GAM run on AuCRhSr2 (P4/mmm) finished: density of states within about 0.4 eV of the Fermi level = 0.441 states/eV per atom
DFT (r2SCAN) run on Co3GeSi2 (P-3m1) finished: transverse speed of sound in a polycrystal = 3.077 km/s, elastic Debye temperature = 461.5 K
DFT-PBEsol run on As3GeV12 (Fm-3) finished: density of states within about 0.4 eV of the Fermi level = 0.992 states/eV per atom, energy of mixing from V3Ge and V3As in the Pm-3n structure = -2.342 meV/atom
r2SCAN+rVV10 run on Cs3O4Re (Imm2), Cr_Re defect, substitution level 1/4 finished: net spin moment of the cell = 1 μB, largest spin moment on one atom = 0.797 μB
r2SCAN+SOC run on Au2Ga2MgSr (P-3m1) finished: calculated band gap = 0.00 eV
r2SCAN+rVV10 run on S10SnW4 (Cm), two-dimensional crystal, 1-layer finished: electron affinity = 5.56 eV
TM run on Al4PdSi (I4_1/amd), (110) slab, t_film = 6.3 Å (remark: doubtful: it includes the strain energy of another functional's geometry) finished: surface energy = 1.31 J/m2
r2SCAN+rVV10 run on Nb3Se4 (P63/m) finished: density of states within about 0.4 eV of the Fermi level = 0.427 states/eV per atom